Computed values

formula, case, method, remark, log10[uptake rate on Mo(110) / uptake rate on La₂O₃] at 250 °C, log10[uptake rate on Mo(110) / uptake rate on La₂O₃] at 400 °C, log10[uptake rate on Mo(110) / uptake rate on La₂O₃] at 550 °C
"bare Mo(110) versus hydroxylated hexagonal La2O3(0001), with 10.0 OH per nm²", "initial uptake of MoF6 with no inhibitor, p_precursor = 10 Pa", transition-state theory on rev-vdW-DF2//r2SCAN+rVV10 (no better than guessing on published processes), "this method missed its lab check on sticking probabilities; first steps on ideal surfaces, not a film's selectivity; the slab has a lower form; this approach missed its lab check on selectivity; uptake on La2O3 may be too high; uptake on Mo(110) may be too high", 0.0, 0.0, 0.0